Calculated properties

We ran DFT (PBEsol) on GdN₂Y (P6̄m2) (at 5 gigapascals) and found that its lattice constant a is 3.964 Å, its lattice constant c is 4.859 Å, its density is 6.886 g/cm³, its mean distance to the nearest neighbour is 2.289 Å, its shortest distance from N to its first shell of neighbours is 2.289 Å and its longest distance from N to its first shell of neighbours is 2.430 Å. We ran DFT (r2SCAN) on AgGaTe2 (I-42d) and found that its lattice constant a is 6.356 Å, its lattice constant c is 12.14 Å, its density is 5.862 g/cm³ and its mean distance to the nearest neighbour is 2.678 Å. Measurements on it find a = 6.301, c = 11.96 Å (chalcopyrite, 298 K) and a density of 6.05 g/cm³ (chalcopyrite, X-ray). When Cu₃O₁₂Ti₄Y (Im3̄) (uniaxial [111] strain of -0.8%) is calculated with DFT (PBE), the lattice constant a is 7.465 Å, the density is 5.294 g/cm³, the mean distance to the nearest neighbour is 2.008 Å, the shortest distance from Cu to its first shell of neighbours is 2.007 Å, the longest distance from Cu to its first shell of neighbours is 2.024 Å and the mean transverse strain is 0.252 %. We ran DFT (PBE) on Ni₃Pd₂ (R3̄m) and found that its lattice constant a is 2.663 Å, its lattice constant c is 31.50 Å, its density is 10.01 g/cm³ and its mean distance to the nearest neighbour is 2.561 Å.